Simulation summary

Q: What does MACE-MPA-0 (machine-learned potential) give for rhombohedral MoBaF<sub>6</sub> (space group R-3m, rhombohedral) (remark: doubtful: the cell is unstable against strain in DFT)?
A: The bulk modulus B is 42 GPa.

Task: estimate the PET-OMAD-S (machine-learned potential) result for trigonal CaBa<sub>2</sub>S<sub>3</sub> (space group P-3m1, trigonal).
Answer: bulk modulus B 48 GPa